Calculations on yttrium and niobium co-doped HfO2, antipolar orthorhombic phase (Pbca), at 6.25% and 6.25% of cation sites, respectively (in-plane lattice fixed to the polar phase's (001) plane at -2% biaxial strain, most stable orientation of this phase, one Hf28Y2Nb2O64 special quasirandom structure) with r2SCAN+rVV10 yield a mean net Bader charge of Y of 2.25 e, a mean net Bader charge of Hf of 2.73 e, a mean net Bader charge of Nb of 2.88 e and a mean net Bader charge of O of -1.35 e.
Calculations on the antipolar Pbca polymorph of ZrO2 containing 6.25% yttrium in its cation sublattice and 3.12% chlorine in its anion sublattice (fully relaxed, single Zr30Y2O62Cl2 SQS) with r2SCAN+rVV10 yield a mean net Bader charge of Y of 2.24 e, a mean net Bader charge of Zr of 2.68 e, a mean net Bader charge of O of -1.35 e and a mean net Bader charge of Cl of -0.70 e.